Ba2LaCu3O6 in P4/mmm, tetragonal, Rb_Ba center, 1 of 4 replaced
functional: vdW-DF2
remark: doubtful
DOS within ~0.4 eV of EF: 0.409 states/eV per atom

IrCoCu2Al4 in Cmm2, orthorhombic
functional: RPBE
DOS within ~0.4 eV of EF: 0.110 states/eV per atom

ThPt2 in Fd-3m, cubic, Sr_Th center, 1 of 8 replaced
functional: r²SCAN
DOS within ~0.4 eV of EF: 0.642 states/eV per atom

Ti3NbSi8 in Cm, monoclinic, Mn_Ti center (site 1 of 2), 1 of 6 replaced
functional: GGA-PBE
DOS within ~0.4 eV of EF: 0.387 states/eV per atom
degree of spin polarisation around EF: -2.37 %
total spin magnetic moment of the cell: 2.162 μ_B
maximum spin magnetic moment on a single atom: 1.926 μ_B

Zr4CN3 in Pmmm, neutral N interstitial, 32-atom cell
functional: GGA-PBEsol
DOS within ~0.4 eV of EF: 0.281 states/eV per atom

Si2CGe in R3m, P substituting for C, 1 in 7
functional: rSCAN
DOS within ~0.4 eV of EF: 0.195 states/eV per atom

RuCuAl4 in I422, tetragonal, Cu_Ru^{0} center, 24-atom simulation cell
functional: vdW-DF-cx
DOS within ~0.4 eV of EF: 0.460 states/eV per atom

CoNi2Si6 in Immm, orthorhombic
functional: WC
DOS within ~0.4 eV of EF: 0.170 states/eV per atom